Q: What does G0W0 with the Wannier-Mott model (from r2SCAN) give for c-indium oxide (remark: with the binding by the Wannier-Mott model)?
A: The calculated optical gap by G0W0 and the Bethe-Salpeter equation is 2.71 eV and the energy of the lowest direct exciton by G0W0 and the Bethe-Salpeter equation is 2.71 eV.
Experimentally, In2O3 (Ia-3) has a band gap of 2.9 eV (bixbyite, direct).

Task: estimate the G0W0 with the Bethe-Salpeter equation (from r2SCAN) result for Ba2ZnWO6 (Fm-3m).
Answer: calculated optical gap by G0W0 and the Bethe-Salpeter equation 3.91 eV, energy of the lowest direct exciton by G0W0 and the Bethe-Salpeter equation 3.97 eV and calculated binding energy of the exciton that the optical gap counts 0.90 eV

Task: estimate the G0W0 with the Bethe-Salpeter equation (from r2SCAN) result for ScSbO3 (Pmmn) (remark: estimated for the indirect exciton, with the direct one at 3.62 eV).
Answer: calculated optical gap by G0W0 and the Bethe-Salpeter equation 3.45 eV

Task: estimate the G0W0 with the Bethe-Salpeter equation (from r2SCAN) result for La₂O₂Te (lanthanum oxytelluride) (I4/mmm) (remark: estimated for the indirect exciton, with the direct one at 3.68 eV).
Answer: calculated optical gap by G0W0 and the Bethe-Salpeter equation 3.09 eV